First-principles data

[TASK] interstitial O near the interface of Al2SiO5 on GaN(0001), 0.0 Å into the amorphous Al2SiO5 from interface 2, the N face, (000-1), of GaN against Al2SiO5, bonded to 1 Al + 3 Ga at charge +2, bonded to 1 Ga + 2 Si at charge -2 (remark: one site in one model; the same calculation in HSE06 missed its lab check): Hubbard U of the defect level, U_eff, with q = -1 as the middle charge state = -0.20 eV
[HSE06 (relaxed in HSE06)] O interstitial in amorphous Ga-Zn-O (Ga:Zn = 2:1), site stable as a peroxide ion at charge 0, where one O sits 1.96 Å from Ga and 2.02 Å from Zn and the other 1.98 Å from Zn and 1.98 Å from Ga (remark: a learned potential made the glass; not checked against measurements, and a related check on crystals missed; one site in one model; includes a lasting rearrangement of the glass): effective correlation energy U_eff = -0.84 eV
[r2SCAN meta-GGA] a Ge vacancy near the interface of pseudomorphic Si on Si0.75Ge0.25(001), 7.5 Å into the Si0.75Ge0.25 from interface 1, at a site bonded to 2 Ge + 2 Si (remark: one site in one model; a nearby site is lower; a lower state of another sort isn't counted; includes a wider rearrangement of the stack; the same calculation in HSE06 missed its lab check): Hubbard U of the defect level, U_eff, with q = -1 as the middle charge state = 0.24 eV
[HISS] Ga vacancy near the interface of SiO2 on polar GaN, GaN (000-1) N-face against SiO2, interface 2, 3.9 Å into GaN, site bonded to 4 N (remark: one site in one model; not converged with the cell's size; an unsure charge correction; the same calculation in HSE06 missed its lab check): Hubbard U of the defect level, U_eff, with q = -2 as the middle charge state = 0.22 eV
[r2SCAN meta-GGA] N_O near the SiO2/Al0.25Ga0.75N polar-face interfaces, 2.5 Å into amorphous SiO2 from interface 2 (N face, (000-1), of Al0.25Ga0.75N), site bonded to 2 Si (remark: one site in one model; includes a wider rearrangement of the stack; not converged with the cell's size; the same calculation in HSE06 missed its lab check): Hubbard U of the defect level, U_eff, with q = +1 as the middle charge state = 0.41 eV
[r2SCAN meta-GGA] near-interface interstitial O atom in the Al2O3-on-Al0.25Ga0.75N(0001) stack, 3.8 Angstrom into the amorphous Al2O3 layer from interface 1, the Ga-face (0001) Al0.25Ga0.75N/Al2O3 interface, 0 state bonded to 2 Al + 1 O, -2 state bonded to 3 Al (remark: one site in one model; the same calculation in HSE06 missed its lab check): Hubbard U of the defect level, U_eff, with q = -1 as the middle charge state = 0.07 eV
[TASK] interstitial O near the a-SiO2/a-InGaZnO4 interface in structure model 2, in a-InGaZnO4, 4.0 Å from interface 2, bonded to 2 In + 1 Zn for q = +1 and 2 In + 1 Zn for q = -2 (remark: one site in one model; the defect moves or rebonds away from this site; not converged with the cell's size; its depth differs with its charge; the same calculation in HSE06 missed its lab check): Hubbard U of the defect level, U_eff, with q = 0 as the middle charge state = 1.13 eV, Hubbard U of the defect level, U_eff, with q = -1 as the middle charge state = -1.00 eV
[r2SCAN meta-GGA] oxygen vacancy (V_O) in the vicinity of the β-Ga2O3(-201)/amorphous Al2O3 interface, 5.0 Å deep in the a-Al2O3 layer measured from interface 1, bonded to 3 Al (remark: one site in one model; a lower structure may be missing; the same calculation in HSE06 missed its lab check): Hubbard U of the defect level, U_eff, with q = +1 as the middle charge state = -0.80 eV
[r2SCAN meta-GGA] silicon vacancy close to the interface between a SiO2 overlayer and 4H-SiC(1-100), in 4H-SiC at 1.1 Å from interface 2, a (3C, 1O)-coordinated site (remark: one site in one model; the defect moves or rebonds away from this site; includes a wider rearrangement of the stack; its rebonding leaves an atom further out short of a bond; a broken-symmetry spin state; the same calculation in HSE06 missed its lab check): Hubbard U of the defect level, U_eff, with q = 0 as the middle charge state = 0.09 eV, Hubbard U of the defect level, U_eff, with q = -1 as the middle charge state = 0.40 eV
[TASK] interstitial Ge defect in the near-interface region of a HfO2/SiO2/Si0.75Ge0.25(001) stack with the Si0.75Ge0.25 strained to match Si, 7.0 Å into the Si0.75Ge0.25 from interface 4, the lower (001) face of Si0.75Ge0.25 against SiO2, bonded to 2 Ge + 4 Si at charge +2, bonded to 3 Si at charge -2 (remark: one site in one model; the same calculation in HSE06 missed its lab check): Hubbard U of the defect level, U_eff, with q = +1 as the middle charge state = -0.50 eV, Hubbard U of the defect level, U_eff, with q = 0 as the middle charge state = 0.96 eV
[TASK] a Ge vacancy near the interface of pseudomorphic Ge on Si(001), 5.1 Å into the Ge from interface 1, at a site bonded to 4 Ge (remark: one site in one model; the same calculation in HSE06 missed its lab check): Hubbard U of the defect level, U_eff, with q = -1 as the middle charge state = 0.27 eV
[HISS] V_Ge near the SiO2/Si0.75Ge0.25(110) interface with Si0.75Ge0.25 coherently strained to Si, z = 2.9 Å into Si0.75Ge0.25, with z = 0 at interface 1, site surrounded by 1 Ge and 3 Si nearest neighbours (remark: one site in one model; a nearby site is lower; a lower state of another sort isn't counted; not converged with the cell's size; the same calculation in HSE06 missed its lab check): Hubbard U of the defect level, U_eff, with q = 0 as the middle charge state = 0.73 eV
[HSE06 hybrid DFT] interstitial H at the interface between SiO2 and Si0.5Ge0.5(001) strained to the Si lattice, d = 1.1 Å from interface 2 into a-SiO2, bonding: 2 Si (q = +1), 1 Si (q = -1) (remark: one site in one model; its rebonding leaves an atom further out short of a bond; its depth differs with its charge; this method missed its lab check): Hubbard U of the defect level, U_eff, with q = 0 as the middle charge state = 0.10 eV
[HSE06 hybrid DFT] O interstitial in amorphous In-Ga-O (In:Ga = 1:1), at a site where it relaxes in charge state 0 to a peroxide ion, with O–In bonds of 2.26, 2.31 and 2.41 Å on one O and 2.16 and 2.30 Å on the other (remark: a learned potential made the glass; not checked against measurements, and a related check on crystals missed; a single hole may be bound too weakly; one site in one model; a lower form of another sort isn't counted): effective correlation energy U_eff = -0.94 eV
[HSE06 hybrid DFT] interstitially incorporated O2 molecule in amorphous indium-zinc oxide (In:Zn molar ratio of 1:1), at a site beside a void where it rests at charge 0 as a triplet O2 molecule, with O bonded to no metal, and O bonded to In at 2.41 Å, In at 2.62 Å (remark: a learned potential made the glass; not checked against measurements, and a related check on crystals missed; one site in one model): effective correlation energy U_eff = 0.89 eV
[HSE06 hybrid DFT] interstitial oxygen near the SiO2/Si(110) heterointerface, 3.2 Å into the amorphous SiO2 from interface 1, bonded to 2 Si at charge 0, bonded to 1 H + 1 Si at charge -2 (remark: one site in one model; its rebonding leaves an atom further out short of a bond; the defect moves or rebonds away from this site; not converged with the cell's size; this method missed its lab check): Hubbard U of the defect level, U_eff, with q = -1 as the middle charge state = -0.57 eV